PbFCl-type CaFCl by PET-MAD-S 1.6 (machine-learned potential) => shear modulus (Hill average) 25.90 GPa, Young's modulus (Hill average) 66.43 GPa, elastic constant C11 103.0 GPa, elastic constant C12 33.97 GPa, elastic constant C13 42.55 GPa, elastic constant C33 47.93 GPa
BaSr2Sn3O9 (P-3m1) by MACE-MPA-0 (machine-learned potential) => shear modulus (Hill average) 80.00 GPa, Young's modulus (Hill average) 200.8 GPa, highest zone-centre vibration of the computed cell 735.1 cm⁻¹, Poisson's ratio (Hill average) 0.255, longitudinal speed of sound in a polycrystal 6.183 km/s, transverse speed of sound in a polycrystal 3.546 km/s
Si4C2SnGe (I-4) by MACE-MPA-0 (machine-learned potential) => shear modulus (Hill average) 26.94 GPa, Young's modulus (Hill average) 74.36 GPa, highest zone-centre vibration of the computed cell 502.8 cm⁻¹, energy of mixing from Si2CGe and Si2CSn in the I-42d structure 13.25 meV/atom, Poisson's ratio (Hill average) 0.380, longitudinal speed of sound in a polycrystal 5.744 km/s
LaLuZr2O7 (Imma) by SevenNet-l3i5 (machine-learned potential) => shear modulus (Hill average) 80.56 GPa, Young's modulus (Hill average) 207.0 GPa, highest zone-centre vibration of the computed cell 747.2 cm⁻¹
CoNi2PdSi8 (Pmm2) by SevenNet-0 (machine-learned potential) => shear modulus (Hill average) 17.03 GPa, Young's modulus (Hill average) 49.21 GPa, highest zone-centre vibration of the computed cell 362.6 cm⁻¹, energy of mixing from CoNi3Si8 and CoPd3Si8 in the Pmmm structure 4.378 meV/atom, Poisson's ratio (Hill average) 0.445, longitudinal speed of sound in a polycrystal 5.823 km/s
rhombohedral Co3NiO6 (R3) by SevenNet-l3i5 (machine-learned potential) => shear modulus (Hill average) 50.15 GPa, Young's modulus (Hill average) 135.8 GPa, highest zone-centre vibration of the computed cell 562.6 cm⁻¹, energy of mixing from Ni2O3 and Co2O3 in the R-3c structure -48.15 meV/atom, Poisson's ratio (Hill average) 0.354, longitudinal speed of sound in a polycrystal 6.070 km/s
monoclinic ZnCdIn4Se8 (C2) by PET-MAD-S 1.6+D3(BJ) (machine-learned potential) => shear modulus (Hill average) 18.05 GPa, Young's modulus (Hill average) 46.05 GPa, highest zone-centre vibration of the computed cell 226.7 cm⁻¹, energy of mixing from CdIn2Se4 and ZnIn2Se4 in the Aem2 structure 1.321 meV/atom
monoclinic Li2PdPt2SN8 (C2/m) by PET-MAD-S 1.6 (machine-learned potential) => shear modulus (Hill average) 58.81 GPa, Young's modulus (Hill average) 154.1 GPa, highest zone-centre vibration of the computed cell 697.4 cm⁻¹, energy of mixing from Li2Pd3SN8 and Li2Pt3SN8 in the R-3m structure -16.28 meV/atom
monoclinic YSc2AlN4 (P2/m) by MACE-MPA-0 (machine-learned potential) => shear modulus (Hill average) 126.3 GPa, Young's modulus (Hill average) 311.1 GPa, highest zone-centre vibration of the computed cell 681.8 cm⁻¹, Poisson's ratio (Hill average) 0.231, longitudinal speed of sound in a polycrystal 8.797 km/s, transverse speed of sound in a polycrystal 5.201 km/s
In3GaAlP5 (R3m) by PET-OMat-S (machine-learned potential) => shear modulus (Hill average) 36.00 GPa, Young's modulus (Hill average) 91.21 GPa, elastic constant C11 117.5 GPa, elastic constant C12 40.51 GPa, elastic constant C13 34.03 GPa, elastic constant C33 134.6 GPa
tetragonal Ca2WMoO8 (I-4) by PET-OMat-S (machine-learned potential) => shear modulus (Hill average) 27.93 GPa, Young's modulus (Hill average) 74.37 GPa, elastic constant C11 126.3 GPa, elastic constant C12 61.86 GPa, elastic constant C13 44.34 GPa, elastic constant C33 112.5 GPa
monoclinic Ga2AlAs2N (Pm) by PET-OMat-S (machine-learned potential) => shear modulus (Hill average) 47.25 GPa, Young's modulus (Hill average) 118.7 GPa, highest zone-centre vibration of the computed cell 526.0 cm⁻¹, energy of mixing from Ga2AlN3 and Ga2AlAs3 in the Pm structure 224.1 meV/atom, Poisson's ratio (Hill average) 0.256, Vickers hardness (empirical estimate) 7.134 GPa